Computed values

Formula	Space group	Functional	Remark	Result
RbCl3	P-1	HSE12s	doubtful: differences from other cells or methods may come from unequal k-meshes, smearings or other settings	theoretical smallest direct gap 3.609 eV
BaSn2O3	Cmcm	r2SCAN	-	energy of formation -2.0 eV per atom